| Formula | Symmetry | Functional | Electron population outside the atomic regions per formula unit |
|---|---|---|---|
| intermetallic SrCa2LaCo | P4/mmm | DFT (r2SCAN) | 0.24 |